| Formula | Case | Method | Remark | Result |
|---|---|---|---|---|
| HfI4* + SiH3* → HfI3* + SiH3I* over Si-terminated HfSi(210), with the axes ordered b < c < a | - | r2SCAN+rVV10//rev-vdW-DF2 | this method puts whole depositions too far uphill | reaction energy E_rxn, non-interacting separate adsorbates 0.26 eV |
| Rh(CH2CHCH2)2(CH2CHCH)* dissociation into Rh(CH2CHCH2)2* and CH2CHCH* on Rh(100) | - | optB88-vdW//rev-vdW-DF2 | this method puts whole depositions too far uphill; a bond is so stretched that an adsorbate may be little more than its pieces | reaction energy E_rxn, non-interacting separate adsorbates -0.29 eV |
| Nb2O5 with an amorphous structure | reaction Nb-O + H2S → Nb-SH + H-O of one molecule with one Nb-O bond, for one representative 1.94 Å Nb–O bond, attacked Nb coordinated by 7 O, leaving O by 2 Nb, Nb–O–Nb angle 166° | r2SCAN+rVV10 | this method missed its lab check on reaction energies; a learned potential made the glass; other bonds change too; the search is unsure in glasses with a metal; the attacked bond doesn't fully break | ΔE_rxn (vs. free molecule + empty glass, negative = favourable) 0.24 eV |
| reaction TaH2(NH3)Cp2* → TaH2Cp2* + NH3* on N-terminated ε-TaN(10-11) | - | optB88-vdW//rev-vdW-DF2 | this method puts whole depositions too far uphill; an adsorbate's ring lies on the surface, and has nearly left its metal | reaction energy E_rxn, non-interacting separate adsorbates -1.34 eV |
| reaction AlH(dmap)* → AlH* + dmap* on Al/Cu-terminated θ-CuAl2(101) | dmap: 1-dimethylamino-2-propoxide | RPBE//rev-vdW-DF2 | this method puts whole depositions too far uphill | reaction energy E_rxn, non-interacting separate adsorbates 0.69 eV |
| dissociation of adsorbed Co(CH2CHCH2)(CO)3 into adsorbed Co(CH2CHCH)(CO)3 and H on Co/Si-terminated CoSi(100) at a preadsorbed Si coverage of 14.1 nm⁻² | simulation cell of 1.56 nm² in the surface plane | rev-vdW-DF2 | this method puts whole depositions too far uphill; the surface itself rearranges; an adsorbed state may be short-lived | reaction energy E_rxn, non-interacting separate adsorbates -0.68 eV |
| α-cristobalite SiO2(101) terminated by 4.9 non-geminal single silanol groups per nm² | reaction O-TaCl4* + AlHMe2 → O-TaHCl3* + AlMe2Cl (ligand swap with a co-reactant; following O-H* + TaCl5 → O-TaCl4* + HCl; the grafted Ta is bonded to one O and one OH of the surface), 1.63 nm² slab cell | rev-vdW-DF2//r2SCAN+rVV10 | not checked against measurements | reaction energy after desorption of the gaseous product, relative to the separated reactants -0.28 eV; reaction energy at the most stable site found, from separated reactants to separated products -0.40 eV; product-complex energy relative to the separated reactants (products adsorbed, not yet desorbed) -1.45 eV; desorption energy of the volatile product 1.17 eV |
| otherwise clean Ge(001)-2×1 | reaction H* + H* → H2(g) (recombinative desorption) at facing atoms of two dimer rows (Ge-H and Ge-H), 2.56 nm² cell | RPBE//r2SCAN+rVV10 | not checked against measurements | energy of reaction to the separated products 0.32 eV; reaction energy ΔE before by-product desorption, products adsorbed 0.34 eV; desorption energy of the volatile product -0.02 eV |